{"formula": "amorphous InGaZnO4 with 6.9 OH per nm²", "case": "F atom (in F4HOW; bonded to W; accepting an H bond from O; one of 4 alike) of the adsorbed product of the step O-WF5* + H2O → O-WF4(OH)* + HF (earlier: WF6 binds at O-H and loses F as HF), coverage 0.86 per nm²", "xc": "r2SCAN on r2SCAN+rVV10 geometries", "remark": "one small patch, and a learned potential made the glass; the surface is metastable, as it has a lower form; the product may have lower forms", "ground-state Bader charge of F [e]": -0.63, "atoms-in-molecules (AIM) charge on F with the core vacancy present and its charge counted [e]": 0.03, "ΔN_Bader of the adsorbate (core-hole state minus ground state, overestimates charge transfer)": 0.28, "max–min spread in initial-state F 1s chemical shifts among like atoms [eV]": 0.17}
{"formula": "OH-terminated amorphous SiO2 (4.1 OH nm⁻²)", "case": "reaction O-H* + Hf(NMe2)4 → O-Hf(NMe2)3* + HNMe2 (Hf(NMe2)4 = tetrakis(dimethylamido)hafnium) at a full inhibitor layer of trimethoxy(phenyl)silane (bound by SiPh(OMe)3 + H* → SiC8H11O2* + CH4O; 2.1 per nm²), less one molecule per cell,, 1.45 nm² cell", "xc": "r2SCAN+rVV10", "remark": "an unconfirmed saddle; one patch of a glass that a learned potential made; the reference layer relaxed to a lower form; the slab has a lower form", "Bader charge on the reacting O atom in the transition state [e]": -1.50, "Bader charge on the reacting H atom in the transition state [e]": 0.64, "Bader charge on the reacting Hf atom in the transition state [e]": 2.42, "Bader charge on the reacting N atom in the transition state [e]": -1.25}